Computed values

We ran HSE06 on r2SCAN geometries on an In atom (bonded to 6 O at 2.06 to 2.43 Å) (the lower in coupling of 2 such) in In-Ga-Zn oxide (amorphous, 4:1:1 metal atomic ratio) (melt-quench model no. 3, without defects) (remark: such values missed their lab check, which had only other elements; a learned potential made the glass) and found that its C_Q (e²qQ/h) of ¹¹⁵In is -267 MHz.
When an In atom (bonded to 6 O; 3.17 Å from the defect) at interstitial H (charge -1; as a hydroxyl; nearest metals In at 2.6 Å, In at 2.7 Å, In at 2.8 Å, In at 2.9 Å and In at 2.9 Å) in amorphous oxide of In and Zn in the atomic ratio 5:1 is calculated with r²SCAN (remark: such values missed their lab check, which had only other elements; a learned potential made the glass; it may ionize in a larger cell; metals trap two of the electrons, and in HSE06 such forms are almost never as stable as charge +1; includes a lasting rearrangement of the glass), the C_Q (e²qQ/h) of ¹¹⁵In is -239 MHz and the asymmetry ηQ of the quadrupole coupling tensor is 0.44.
When an In atom (bonded to 5 O; to 6 O without the defect; 2.90 Å from the defect) at an O vacancy holding two H (charge +2; as one H on metal and a hydroxyl; the missing O was bonded to 3 In and 1 Zn; nearest metals In at 2.0 Å, Zn at 2.1 Å, In at 2.3 Å, In at 2.7 Å and Ga at 3.1 Å) in In-Ga-Zn oxide (amorphous, 4:2:3 metal atomic ratio) is calculated with HSE06 on r2SCAN geometries (remark: such values missed their lab check, which had only other elements; a learned potential made the glass), the C_Q (e²qQ/h) of ¹¹⁵In is 228 MHz.
When an In atom (bonded to 4 O; to 5 O without the defect; 2.57 Å from the defect) at an O vacancy (charge +2; the missing O was bonded to 3 In and 1 Ga; nearest metals In at 1.7 Å, Ga at 2.5 Å, In at 2.5 Å, In at 2.6 Å and Zn at 3.0 Å) in low-density amorphous InGaZnO4 (5.53 g/cm³) is calculated with HSE06 on r2SCAN geometries (remark: such values missed their lab check, which had only other elements; a learned potential made the glass; includes a lasting rearrangement of the glass), the C_Q (e²qQ/h) of ¹¹⁵In is 241 MHz.
We ran r²SCAN on an In atom (bonded to 6 O; to 5 O without the defect; 3.86 Å from the defect) at interstitial H (charge -1; as H on metal; nearest metals Ga at 1.5 Å, In at 2.3 Å, In at 2.5 Å, In at 3.3 Å and Ga at 3.4 Å) in amorphous oxide of In and Ga in the atomic ratio 3:1 (remark: such values missed their lab check, which had only other elements; a learned potential made the glass; usually not the lowest form at this charge; includes a lasting rearrangement of the glass) and found that its C_Q (e²qQ/h) of ¹¹⁵In is 246 MHz and its asymmetry ηQ of the quadrupole coupling tensor is 0.61.
When an In atom (bonded to 5 O at 2.07 to 2.18 Å) in amorphous oxide of In and Ga in the atomic ratio 1:2 (melt-quench model no. 1, without defects) is calculated with LAK on r2SCAN geometries (remark: such values missed their lab check, which had only other elements; a learned potential made the glass), the C_Q (e²qQ/h) of ¹¹⁵In is -242 MHz.
When an In atom (bonded to 6 O at 2.09 to 2.32 Å) in amorphous In-Ga-Zn oxide (In:Ga:Zn = 5:1:6) (defect-free, quenched sample 1) is calculated with HSE06 on r2SCAN geometries (remark: such values missed their lab check, which had only other elements; a learned potential made the glass), the C_Q (e²qQ/h) of ¹¹⁵In is 196 MHz.
We ran r²SCAN on an In atom (bonded to 7 O; 3.89 Å from the defect) at interstitial H (charge -1; as H on metal; nearest metals Ga at 1.7 Å, In at 2.0 Å, In at 2.7 Å, Ga at 3.0 Å and In at 3.6 Å) in amorphous In-Ga oxide (In:Ga = 1:1) (remark: such values missed their lab check, which had only other elements; a learned potential made the glass; usually not the lowest form at this charge) and found that its C_Q (e²qQ/h) of ¹¹⁵In is -350 MHz and its asymmetry ηQ of the quadrupole coupling tensor is 0.36.
When an In atom (bonded to 5 O and 1 H; to 6 O without the defect; 1.99 Å from the defect) at interstitial H (charge -1; as H on metal; nearest metals In at 1.9 Å, In at 2.0 Å, Zn at 2.8 Å, In at 2.9 Å and Ga at 3.2 Å) in In-Ga-Zn oxide (amorphous, 1:4:1 metal atomic ratio) is calculated with LAK on r2SCAN geometries (remark: such values missed their lab check, which had only other elements; a learned potential made the glass; usually not the lowest form at this charge), the C_Q (e²qQ/h) of ¹¹⁵In is 172 MHz.
We ran LAK on r2SCAN geometries on an In atom (bonded to 6 O at 2.08 to 2.54 Å) in amorphous In-Ga-Zn oxide (In:Ga:Zn = 5:1:3) (defect-free, quenched sample 3) (remark: such values missed their lab check, which had only other elements; a learned potential made the glass) and found that its C_Q (e²qQ/h) of ¹¹⁵In is 266 MHz.
When an In atom (neighbours O at 2.12, 2.18, 2.21 and 2.31 Å; H at 1.74 Å; nearest metal Ga at 3.02 Å; 1.74 Å from the defect) at an O vacancy holding one H (charge -1; as H on metal; the missing O was bonded to 2 In and 1 Ga; nearest metals Ga at 1.5 Å, In at 1.7 Å, In at 2.3 Å, Ga at 3.8 Å and In at 3.9 Å) in amorphous In-Ga-Zn oxide (In:Ga:Zn = 2:1:1) is calculated with HSE06 on r2SCAN geometries (remark: such values missed their lab check, which had only other elements; a learned potential made the glass; metals trap two of the electrons, and in HSE06 such forms are almost never as stable as charge +1), the C_Q (e²qQ/h) of ¹¹⁵In is -414 MHz and the asymmetry ηQ of the quadrupole coupling tensor is 0.32.
When an In atom (bonded to 6 O at 2.11 to 2.29 Å) in In-Ga-Zn oxide (amorphous, 3:1:2 metal atomic ratio) (melt-quench model no. 6, without defects) is calculated with r2SCAN with semicore states (remark: such values missed their lab check, which had only other elements; a learned potential made the glass), the C_Q (e²qQ/h) of ¹¹⁵In is -191 MHz.
We ran LAK on r2SCAN geometries on an In atom (bonded to 6 O; 2.55 Å from the defect) at an O vacancy holding two H (charge +2; as one H on metal and a hydroxyl; the missing O was bonded to 3 In; nearest metals In at 1.8 Å, In at 2.5 Å, In at 2.7 Å, Zn at 3.3 Å and In at 3.5 Å) in In-Ga-Zn oxide (amorphous, 3:1:1 metal atomic ratio) (remark: such values missed their lab check, which had only other elements; a learned potential made the glass) and found that its C_Q (e²qQ/h) of ¹¹⁵In is 97 MHz.
We ran r²SCAN on an In atom (bonded to 6 O; 3.54 Å from the defect) at an O vacancy (charge +2; the missing O was bonded to 1 In and 2 Ga; nearest metals Ga at 2.2 Å, In at 2.3 Å, Ga at 2.4 Å, Ga at 3.4 Å and Zn at 3.5 Å) in In-Ga-Zn oxide (amorphous, 2:3:1 metal atomic ratio) (remark: such values missed their lab check, which had only other elements; a learned potential made the glass) and found that its C_Q (e²qQ/h) of ¹¹⁵In is -99 MHz and its asymmetry ηQ of the quadrupole coupling tensor is 0.77.
When an In atom (bonded to 6 O; 3.93 Å from the defect) at an O vacancy holding one H (charge -1; as H on metal; the missing O was bonded to 1 In, 1 Ga and 2 Zn; nearest metals In at 1.9 Å, Ga at 1.9 Å, Zn at 2.4 Å, Zn at 2.4 Å and Zn at 3.4 Å) in In-Ga-Zn oxide (amorphous, 2:1:3 metal atomic ratio) is calculated with LAK on r2SCAN geometries (remark: such values missed their lab check, which had only other elements; a learned potential made the glass; it may ionize in a larger cell; metals trap two of the electrons, and in HSE06 such forms are almost never as stable as charge +1), the C_Q (e²qQ/h) of ¹¹⁵In is 273 MHz.
When an In atom (bonded to 6 O; 3.49 Å from the defect) at an O vacancy (charge +2; the missing O was bonded to 1 Ga and 3 Zn; nearest metals Zn at 2.2 Å, Zn at 2.4 Å, Ga at 2.7 Å, Zn at 2.9 Å and In at 3.5 Å) in In-Ga-Zn oxide (amorphous, 1:2:1 metal atomic ratio) is calculated with LAK on r2SCAN geometries (remark: such values missed their lab check, which had only other elements; a learned potential made the glass), the C_Q (e²qQ/h) of ¹¹⁵In is -96 MHz.
When an In atom (bonded to 7 O at 2.19 to 2.42 Å) in amorphous-phase In2O3 (melt-quench model no. 4, without defects) is calculated with r²SCAN (remark: such values missed their lab check, which had only other elements; a learned potential made the glass; the sign means little, as η is near 1), the C_Q (e²qQ/h) of ¹¹⁵In is 150 MHz and the asymmetry ηQ of the quadrupole coupling tensor is 0.91.
When an In atom (bonded to 5 O; 3.25 Å from the defect) at interstitial H (charge -1; as a hydroxyl; nearest metals Ga at 2.3 Å, In at 2.7 Å, Ga at 2.9 Å, In at 2.9 Å and Ga at 2.9 Å) in In-Ga-Zn oxide (amorphous, 2:2:1 metal atomic ratio) is calculated with HSE06 on r2SCAN geometries (remark: such values missed their lab check, which had only other elements; a learned potential made the glass; metals trap two of the electrons, and in HSE06 such forms are almost never as stable as charge +1; the sign means little, as η is near 1), the C_Q (e²qQ/h) of ¹¹⁵In is 153 MHz.
When an In atom (neighbours O at 2.04, 2.11, 2.21 and 2.36 Å; H at 1.82 Å; nearest metal Zn at 3.10 Å; 1.82 Å from the defect) at interstitial H (charge -1; as H on metal; nearest metals In at 1.8 Å, In at 2.1 Å, In at 2.7 Å, Zn at 3.1 Å and Zn at 3.4 Å) in amorphous oxide of In and Zn in the atomic ratio 2:1 is calculated with HSE06 on r2SCAN geometries (remark: such values missed their lab check, which had only other elements; a learned potential made the glass; usually not the lowest form at this charge), the C_Q (e²qQ/h) of ¹¹⁵In is -397 MHz and the asymmetry ηQ of the quadrupole coupling tensor is 0.30.
When an In atom (neighbours O at 2.06, 2.12, 2.15 and 2.17 Å; H at 1.82 Å; nearest metal Zn at 2.95 Å; 1.82 Å from the defect) at interstitial H (charge -1; as H on metal; nearest metals In at 1.8 Å, Ga at 2.7 Å, Ga at 2.7 Å, Zn at 2.8 Å and Zn at 2.9 Å) in amorphous In-Ga-Zn oxide (In:Ga:Zn = 1:3:2) is calculated with HSE06 on r2SCAN geometries (remark: such values missed their lab check, which had only other elements; a learned potential made the glass; usually not the lowest form at this charge), the C_Q (e²qQ/h) of ¹¹⁵In is -268 MHz and the asymmetry ηQ of the quadrupole coupling tensor is 0.39.
We ran HSE06 on r2SCAN geometries on an In atom (bonded to 5 O at 2.04 to 2.25 Å) in In-Ga-Zn oxide (amorphous, 10:1:1 metal atomic ratio) (melt-quench model no. 4, without defects) (remark: such values missed their lab check, which had only other elements; a learned potential made the glass) and found that its C_Q (e²qQ/h) of ¹¹⁵In is 408 MHz.
When an In atom (bonded to 5 O; 2.33 Å from the defect) at an O vacancy (charge 0; the missing O was bonded to 3 In; nearest metals In at 1.8 Å, In at 1.9 Å, In at 2.3 Å, Zn at 3.1 Å and Zn at 3.2 Å) in amorphous In-Zn oxide (In:Zn = 1:5) is calculated with LAK on r2SCAN geometries (remark: such values missed their lab check, which had only other elements; a learned potential made the glass; the sign means little, as η is near 1), the C_Q (e²qQ/h) of ¹¹⁵In is -282 MHz.
When an In atom (bonded to 6 O; 2.75 Å from the defect) at interstitial H (charge +1; as a hydroxyl; nearest metals Ga at 2.4 Å, Ga at 2.6 Å, In at 2.7 Å, Ga at 2.9 Å and Ga at 3.6 Å) in amorphous oxide of In and Ga in the atomic ratio 1:5 is calculated with LAK on r2SCAN geometries (remark: such values missed their lab check, which had only other elements; a learned potential made the glass; the sign means little, as η is near 1), the C_Q (e²qQ/h) of ¹¹⁵In is -209 MHz.
When an In atom (with a share of the trapped electrons; neighbours O at 2.04, 2.18 and 2.19 Å; nearest metal Zn at 2.56 Å; 1.87 Å from the defect) at an O vacancy (charge 0; the missing O was bonded to 2 In and 2 Zn; nearest metals Zn at 1.8 Å, In at 1.9 Å, Zn at 2.2 Å, In at 2.5 Å and In at 2.9 Å) in In-Ga-Zn oxide (amorphous, 2:1:2 metal atomic ratio) is calculated with LAK on r2SCAN geometries (remark: such values missed their lab check, which had only other elements; a learned potential made the glass; it may ionize in a larger cell), the C_Q (e²qQ/h) of ¹¹⁵In is -308 MHz and the asymmetry ηQ of the quadrupole coupling tensor is 0.55.
When an In atom (bonded to 5 O; 2.63 Å from the defect) at an O vacancy (charge +2; the missing O was bonded to 4 In; nearest metals In at 2.4 Å, In at 2.6 Å, In at 2.6 Å, In at 2.7 Å and Ga at 3.8 Å) in In-Ga-Zn oxide (amorphous, 3:2:1 metal atomic ratio) is calculated with HSE06 on r2SCAN geometries (remark: such values missed their lab check, which had only other elements; a learned potential made the glass), the C_Q (e²qQ/h) of ¹¹⁵In is -358 MHz.